Calculated properties

Compound & Symmetry & System & Theory & Remark & Result \\
\hline
niobium phosphide & I4_1md & freestanding (100) thin film (t = 0.5 nm), 3-layer slab at 300 K, current in the [001] direction & r²SCAN & not checked against measurements; magnetic here, unlike the bulk, perhaps spuriously; functionals differ widely on its moments & ballistic conductance per width 1.37 G₀/nm; ballistic conductance per cross-sectional area 0.212 ×10¹⁵ S/m²; ratio to the bulk's ballistic conductance per area 8.37; ratio to the bulk's conductivity (at the same constant relaxation time) 3.82; share of the ballistic conductance in the majority spin channel 59 % \\
osmium & P6_3/mmc & freestanding (10-10) thin film (t = 3.09 nm), thickness 26 atomic layers, two Os-terminated surfaces, each cut 0.79 Å above the underlying layer, T = 300 K, I ∥ [1-210] & PBEsol + non-self-consistent spin-orbit coupling on rescaled r²SCAN geometries & not checked against measurements; functionals differ widely on its moments & ballistic conductance per width (Fermi level shifted by -0.2 eV) 41.5 G₀/nm; ballistic conductance per width (Fermi level shifted by -0.1 eV) 41.4 G₀/nm; ballistic conductance per width (Fermi level shifted by +0.1 eV) 42.2 G₀/nm; ballistic conductance per width (Fermi level shifted by +0.2 eV) 41.7 G₀/nm \\
MoSi2 & I4/mmm & free-standing 1.17 nm thick (001) film, 9 atomic layers, both faces Si-terminated and cut 1.29 Å above the next Mo layer, 300 K, current along [010] & PBEsol on rescaled r²SCAN geometries & not checked against measurements & ballistic conductance per width 3.82 G₀/nm; ballistic conductance per cross-sectional area 0.253 ×10¹⁵ S/m²; ratio to the bulk's ballistic conductance per area 2.15; ratio to the bulk's conductivity (at the same constant relaxation time) 1.87 \\
nickel monoaluminide & Pm-3m & freestanding (110) thin film (t = 0.61 nm), slab of 3 atomic layers, ordered N adlayer (8.6 atoms/nm²) on the top surface, 300 K, transport along [001] & RPBE on rescaled r²SCAN geometries & not checked against measurements & ballistic conductance per width (Fermi level shifted by -0.2 eV) 5.06 G₀/nm; ballistic conductance per width (Fermi level shifted by -0.1 eV) 4.52 G₀/nm; ballistic conductance per width (Fermi level shifted by +0.1 eV) 6.36 G₀/nm; ballistic conductance per width (Fermi level shifted by +0.2 eV) 6.21 G₀/nm \\
tantalum phosphide & I4_1md & freestanding (100) thin film (t = 1.16 nm), 7-layer slab at 300 K, current in the [001] direction & RPBE on rescaled r²SCAN geometries & not checked against measurements & ballistic conductance per width (Fermi level shifted by -0.2 eV) 2.89 G₀/nm; ballistic conductance per width (Fermi level shifted by -0.1 eV) 2.50 G₀/nm; ballistic conductance per width (Fermi level shifted by +0.1 eV) 1.80 G₀/nm; ballistic conductance per width (Fermi level shifted by +0.2 eV) 2.19 G₀/nm \\
cobalt & P6_3/mmc & freestanding (0001) thin film (t = 1.19 nm), 6-layer slab at 300 K, current in the [11-20] direction & RPBE on rescaled PBEsol geometries & not checked against measurements; a lower magnetic state may have been missed & ballistic conductance per width 17.3 G₀/nm; ballistic conductance per cross-sectional area 1.10 ×10¹⁵ S/m²; ratio to the bulk's ballistic conductance per area 1.03; ratio to the bulk's conductivity (at the same constant relaxation time) 1.16; share of the ballistic conductance in the majority spin channel 47 % \\
copper & Fm-3m & freestanding (110) thin film (t = 1.14 nm), 9-layer slab at 300 K, current in the [001] direction & r²SCAN & not checked against measurements & ballistic conductance per width 14.1 G₀/nm; ballistic conductance per cross-sectional area 0.963 ×10¹⁵ S/m²; ratio to the bulk's ballistic conductance per area 0.870; ratio to the bulk's conductivity (at the same constant relaxation time) 0.786 \\
ZrN & Fm-3m & free-standing 1.19 nm thick (111) film, 9 atomic layers, both faces Zr-terminated, 300 K, current along [1-21] & RPBE on rescaled r²SCAN geometries & not checked against measurements & ballistic conductance per width (Fermi level shifted by -0.2 eV) 10.2 G₀/nm; ballistic conductance per width (Fermi level shifted by -0.1 eV) 9.54 G₀/nm; ballistic conductance per width (Fermi level shifted by +0.1 eV) 8.92 G₀/nm; ballistic conductance per width (Fermi level shifted by +0.2 eV) 9.55 G₀/nm \\